Simulation summary

Calculations on ZnCu3S4 (P4mm) (constrained to the CdCu3S4 lattice) with rev-vdW-DF2 yield an electronic density of states near the Fermi level (within about 0.2 eV) of 0.371 states/eV per atom.